Co₃Ga in Fm3̄m, substitutional Pd impurity at the Co site (next to 8 Co), 1 in 24 | r²SCAN | ΔE_sub 0.28 eV
triclinic copper tungstate, substitutional Sc impurity at the W site, 1 in 4 | SOGGA (remark: not the ground state) | net spin magnetic moment per cell 2.976 μB | largest local spin magnetic moment μ_spin 0.830 μB